First-principles data

Formula	Method	Remark	BDE at 0 K [eV]
gas-phase Ge(SiH3)3 fragmentation yielding Ge(SiH3)2 and SiH3	B2GP-PLYP-D3(BJ)//ωB97X-D3(BJ)	not checked against measurements	2.41
gas-phase dissociation SiMe3(NCO) → SiMe3 + NCO	ωB97M-V//ωB97X-D3(BJ)	not checked against measurements	5.42
the gas-phase dissociation Ni(CO)2(NMe3) → Ni(CO)2 + NMe3	B2GP-PLYP-D3(BJ)//ωB97X-D3(BJ)	not checked against measurements	1.39
cleavage of the CClBrI–H bond in gas-phase CHClBrI	ωB97M-V//ωB97X-D3(BJ)	not checked against measurements	3.93